DFT-PBEsol gives a CoPTe(001) slab (space group P2₁3) (11.5 Å thick film) an ionization energy of 4.74 eV.